crystal  case  theory  remark  thermodynamic transition level ε(+5/+3) relative to the valence band maximum of amorphous ZrO$_2$ [eV]
an O vacancy with added N near the interface of amorphous ZrO2 on amorphous SiO2  0.3 Å into the amorphous ZrO2 from interface 1  TASK  one site in one model; the glass itself may hold the carrier; the passivant doesn't stay bonded at the defect; the defect moves or rebonds away from this site; includes a wider rearrangement of the stack; an unsure charge correction; the same calculation in HSE06 missed its lab check  0.27